At the r²SCAN+U level, Lu2MgCrO6 in #2 shows a Bader volume averaged over Lu sites of 12.1 Å3, a Bader volume averaged over Mg sites of 4.3 Å3, a Bader volume averaged over Cr sites of 6.5 Å3 and a Bader volume averaged over O sites of 12.2 Å3.
According to r²SCAN+U+rVV10, Co2(SeO3)Cl2 in #11 has a Bader volume averaged over Co sites of 9.8 Å3, a Bader volume averaged over Se sites of 15.3 Å3, a Bader volume averaged over Cl sites of 27.4 Å3 and a Bader volume averaged over O sites of 12.3 Å3.
At the r²SCAN+rVV10 level, C18H20Cl6N2O2Pt in #2 shows a Bader volume averaged over N sites of 14.1 Å3, a Bader volume averaged over H sites of 4.8 Å3, a Bader volume averaged over Pt sites of 14.2 Å3, a Bader volume averaged over C sites of 10.3 Å3, a Bader volume averaged over O sites of 19.4 Å3 and a Bader volume averaged over Cl sites of 29.7 Å3.
According to r2SCAN, Pd5ZnSi in #123 has a Bader volume averaged over Pd sites of 16.6 Å3, a Bader volume averaged over Zn sites of 11.6 Å3 and a Bader volume averaged over Si sites of 9.7 Å3.
According to r²SCAN+rVV10, LaMg2Bi2 in #63 has a Bader volume averaged over La sites of 24.8 Å3, a Bader volume averaged over Mg sites of 16.5 Å3 and a Bader volume averaged over Bi sites of 40.9 Å3.
According to r2SCAN, Rh6ZnAs4 in #187 has a Bader volume averaged over Rh sites of 15.6 Å3, a Bader volume averaged over Zn sites of 13.5 Å3 and a Bader volume averaged over As sites of 14.4 Å3.
According to r2SCAN, YSc2Pt9 in #123 has a Bader volume averaged over Y sites of 12.0 Å3, a Bader volume averaged over Sc sites of 9.1 Å3 and a Bader volume averaged over Pt sites of 18.3 Å3.
At the r²SCAN+rVV10 level, LaAuSnS in #166 shows a Bader volume averaged over La sites of 22.1 Å3, a Bader volume averaged over Au sites of 30.8 Å3, a Bader volume averaged over Sn sites of 24.5 Å3 and a Bader volume averaged over S sites of 29.4 Å3.
According to r2SCAN, Pd3AgZn in C2/m has a Bader volume averaged over Pd sites of 16.2 Å3, a Bader volume averaged over Ag sites of 15.8 Å3 and a Bader volume averaged over Zn sites of 10.8 Å3.
At the r2SCAN level, ThIr2Ge2 in #129 shows a Bader volume averaged over Th sites of 21.0 Å3, a Bader volume averaged over Ir sites of 21.3 Å3 and a Bader volume averaged over Ge sites of 14.0 Å3.
According to r2SCAN, NiRuRhIr in R3m has a Bader volume averaged over Ni sites of 10.8 Å3, a Bader volume averaged over Ru sites of 13.0 Å3, a Bader volume averaged over Rh sites of 14.2 Å3 and a Bader volume averaged over Ir sites of 14.8 Å3.
At the r²SCAN+rVV10 level, RbLi2Au2Sb2 in #166 shows a Bader volume averaged over Rb sites of 29.9 Å3, a Bader volume averaged over Li sites of 3.7 Å3, a Bader volume averaged over Au sites of 30.6 Å3 and a Bader volume averaged over Sb sites of 36.9 Å3.